DFT results

* NiCoZr2Sb2 in Fdd2, #43, substitutional platinum on the cobalt site (Pt_Co), 1 in 4: HSE12s density of states within about 0.4 eV of the Fermi level 0.369 states/eV per atom
* Pt2Si3 in P63/mmc, #194: optB88-vdW density of states within about 0.4 eV of the Fermi level 0.292 states/eV per atom
* VNi2S4 in Imma, #74, substitutional platinum on the nickel site (Pt_Ni) (4-fold site), 1 in 8: DFT-LDA density of states within about 0.4 eV of the Fermi level 0.610 states/eV per atom, spin polarisation near the Fermi level 2.33 %, net spin moment of the cell 1.087 μB, largest spin moment on one atom 0.451 μB
* Heusler AlRu2Nb, substitutional lead on the niobium site (Pb_Nb), 1 in 8: r2SCAN meta-GGA density of states within about 0.4 eV of the Fermi level 0.263 states/eV per atom